Computed values

At the hybrid DFT (HSE06) level, interstitial H near the Si(001)/Si4O5N2 interface (1.3 Å into the Si from interface 1, bonded to 1 N at charge +1, bonded to 1 Si at charge -1) (remark: one site in one model; its depth differs with its charge; this method missed its lab check) shows an ε(+1/-1) − E_VBM, Si of 1.05 eV, an E_C − E_t (+1/-1, Si) of 0.08 eV, a +1/-1 CTL referenced to the VBM of amorphous Si4O5N2 of 3.55 eV and a CTL (+1/-1) depth below the a-Si4O5N2 CBM of 2.45 eV.
According to DFT (r2SCAN), V_O near the SiO2/Si(001) interface (0.3 Å into the Si from interface 1) (remark: one site in one model; one charge is only metastable; the same calculation in HSE06 missed its lab check) has an ε(+1/0) − E_VBM, Si of -2.95 eV.
According to HISS, an O vacancy near the interface of HfSiO4 on Si(001) (0.7 Å into the amorphous HfSiO4 from interface 2, the lower (001) face of Si against HfSiO4, at a site bonded to 2 Hf + 1 Si) (remark: one site in one model; a metastable level in HSE06; the same calculation in HSE06 missed its lab check) has an ε(+1/0) − E_VBM, Si of 0.10 eV.
At the HISS level, interstitial O near the interface of HfO2 on Si(001) (0.7 Å into the Si from interface 1, the upper (001) face of Si against HfO2, bonded to 2 Hf + 1 Si at charge 0, bonded to 3 Hf at charge -2) (remark: one site in one model; one charge is only metastable; includes a wider rearrangement of the stack; its rebonding leaves an atom further out short of a bond; the defect moves or rebonds away from this site; not converged with the cell's size; its depth differs with its charge; the same calculation in HSE06 missed its lab check) shows an ε(0/-1) − E_VBM, Si of 3.03 eV.
According to hybrid DFT (HSE06), a Si vacancy near the interface of Si3N4 on Si(111) (4.6 Å into the Si from interface 1, at a site bonded to 4 Si) (remark: one site in one model; one charge is only metastable; a nearby site is lower; a lower state of another sort isn't counted; this method missed its lab check) has an ε(+2/+1) − E_VBM, Si of -0.33 eV, an E_C − E_t (+2/+1, Si) of 1.45 eV, a +2/+1 CTL referenced to the VBM of amorphous Si3N4 of 1.13 eV and a CTL (+2/+1) depth below the a-Si3N4 CBM of 3.31 eV.
According to HISS, an O vacancy with 2 N in place of 2 O beside it near the interface of Al2O3 on Si(001) (0.2 Å into the amorphous Al2O3 from interface 1, the upper (001) face of Si against Al2O3) (remark: one site in one model; includes a wider rearrangement of the stack; its rebonding leaves an atom further out short of a bond; the same calculation in HSE06 missed its lab check) has an ε(+1/-2) − E_VBM, Si of 0.52 eV.
At the hybrid DFT (HSE06) level, H at an O vacancy near the interface of a Hf0.5Zr0.5O2/SiO2 stack on Si(001) (0.1 Å into the amorphous Hf0.5Zr0.5O2 from interface 2, the first interface of SiO2 with Hf0.5Zr0.5O2) (remark: one site in one model; one charge is only metastable; the passivant doesn't stay bonded at the defect; includes a wider rearrangement of the stack; its depth differs with its charge; this method missed its lab check) shows an ε(+1/0) − E_VBM, Si of 1.73 eV, an ε(+1/-1) − E_VBM, Si of 1.44 eV and an ε(0/-1) − E_VBM, Si of 1.16 eV.
At the TASK level, interstitial H near the Si(001)/Si2N2O interface (8.4 Å into the Si from interface 1, bonded to 2 Si at charge +1, bonded to 1 Si at charge -1) (remark: one site in one model; the same calculation in HSE06 missed its lab check) shows an ε(+1/-1) − E_VBM, Si of 0.66 eV.
At the TASK level, interstitial H near the interface of ZrO2/SiO2 on Si(001) (2.4 Å into the amorphous ZrO2 from interface 2, the first interface of SiO2 with ZrO2, bonded to 1 O at charge +1, bonded to 2 Zr at charge -1) (remark: one site in one model; not converged with the cell's size; the same calculation in HSE06 missed its lab check) shows an ε(+1/-1) − E_VBM, Si of 0.33 eV.